Computed values

Be2HgZn3S6 (C2) by PBEsol (remark: without LO-TO splitting) -> maximum zone-center phonon frequency (no LO-TO splitting) 552 1/cm
Co4NiCu (P3m1) by r2SCAN (remark: without LO-TO splitting) -> maximum zone-center phonon frequency (no LO-TO splitting) 276 1/cm
Ba5SnS6 (C2/m) by PBEsol (remark: without LO-TO splitting) -> maximum zone-center phonon frequency (no LO-TO splitting) 229 1/cm
W2P3 (C2/m) by PBEsol (remark: without LO-TO splitting) -> maximum zone-center phonon frequency (no LO-TO splitting) 486 1/cm
TiMnIrGe (F-43m) by PET-OMat-S (machine-learned potential) (remark: without LO-TO splitting) -> maximum zone-center phonon frequency (no LO-TO splitting) 250 1/cm
Mg3ZnGa4 (Immm) by PBEsol (remark: without LO-TO splitting) -> maximum zone-center phonon frequency (no LO-TO splitting) 260 1/cm
NbIr4Al5 (P4/mmm) by PET-OMat-S (machine-learned potential) (remark: without LO-TO splitting) -> maximum zone-center phonon frequency (no LO-TO splitting) 423 1/cm
ZnIn5Ga4 (C2/m) by PBEsol (remark: without LO-TO splitting) -> maximum zone-center phonon frequency (no LO-TO splitting) 177 1/cm
V2Mo2Al3 (R-3m) by PET-OMAD-S (machine-learned potential) (remark: without LO-TO splitting) -> maximum zone-center phonon frequency (no LO-TO splitting) 359 1/cm
CaPdGe (P21/c) by PBEsol (remark: without LO-TO splitting) -> maximum zone-center phonon frequency (no LO-TO splitting) 249 1/cm
Ti2MoFe (P4/mmm) by r2SCAN (remark: without LO-TO splitting) -> maximum zone-center phonon frequency (no LO-TO splitting) 329 1/cm
CuC4NH3I (P-1) by MACE-MPA-0+D3(BJ) (machine-learned potential) (remark: without LO-TO splitting) -> maximum zone-center phonon frequency (no LO-TO splitting) 3123 1/cm
NbMo6 (R-3) by MACE-MPA-0 (machine-learned potential) (remark: without LO-TO splitting) -> maximum zone-center phonon frequency (no LO-TO splitting) 238 1/cm
Ta8Zn (I4/mmm) by PBEsol (remark: without LO-TO splitting) -> maximum zone-center phonon frequency (no LO-TO splitting) 181 1/cm
Ca2GaAl2 (C2/m) by PET-OMat-S (machine-learned potential) (remark: without LO-TO splitting) -> maximum zone-center phonon frequency (no LO-TO splitting) 286 1/cm
Ca2RhGeSn (C2/m) by PBEsol (remark: without LO-TO splitting) -> maximum zone-center phonon frequency (no LO-TO splitting) 236 1/cm
MgCoGa2 (P21/c) by SevenNet-l3i5 (machine-learned potential) (remark: without LO-TO splitting) -> maximum zone-center phonon frequency (no LO-TO splitting) 258 1/cm
TaIr2Cu (I4/mmm) by PBEsol (remark: without LO-TO splitting) -> maximum zone-center phonon frequency (no LO-TO splitting) 205 1/cm
YAgAl4Ge2 (R-3m) by SevenNet-0 (machine-learned potential) (remark: without LO-TO splitting) -> maximum zone-center phonon frequency (no LO-TO splitting) 281 1/cm
MgBeSe2 (Cm) by PBEsol (remark: without LO-TO splitting) -> maximum zone-center phonon frequency (no LO-TO splitting) 506 1/cm
ScBi3S6 (P21/m) by PET-OMAD-S+D3(BJ) (machine-learned potential) (remark: without LO-TO splitting) -> maximum zone-center phonon frequency (no LO-TO splitting) 323 1/cm
NiBi2O6 (P42/mnm) by PET-OMat-S (machine-learned potential) (remark: without LO-TO splitting) -> maximum zone-center phonon frequency (no LO-TO splitting) 621 1/cm
Zr5Ni2 (C2/c) by SevenNet-0 (machine-learned potential) (remark: without LO-TO splitting) -> maximum zone-center phonon frequency (no LO-TO splitting) 221 1/cm
HfRhNiZn (I-4m2) by PBEsol (remark: without LO-TO splitting) -> maximum zone-center phonon frequency (no LO-TO splitting) 200 1/cm
MgHf2In3 (Cmmm) by PBEsol (remark: without LO-TO splitting) -> maximum zone-center phonon frequency (no LO-TO splitting) 243 1/cm
Zr2Ta2Rh (I4/mmm) by PBEsol (remark: without LO-TO splitting) -> maximum zone-center phonon frequency (no LO-TO splitting) 217 1/cm
HfCuZn (P-62m) by PET-OMAD-S (machine-learned potential) (remark: without LO-TO splitting) -> maximum zone-center phonon frequency (no LO-TO splitting) 226 1/cm
CaPd2GeSi (I4mm) by PET-OMAD-S (machine-learned potential) (remark: without LO-TO splitting) -> maximum zone-center phonon frequency (no LO-TO splitting) 338 1/cm
RbSnCl2I (P-1) by MACE-MPA-0 (machine-learned potential) (remark: without LO-TO splitting) -> maximum zone-center phonon frequency (no LO-TO splitting) 260 1/cm
NiCu4 (I4/mmm) by PBEsol (remark: without LO-TO splitting) -> maximum zone-center phonon frequency (no LO-TO splitting) 275 1/cm
Ti4SnC2Se (P-6m2) by PET-OMat-S (machine-learned potential) (remark: without LO-TO splitting) -> maximum zone-center phonon frequency (no LO-TO splitting) 589 1/cm
CaY4Rh5 (P4/mmm) by PBEsol (remark: without LO-TO splitting) -> maximum zone-center phonon frequency (no LO-TO splitting) 247 1/cm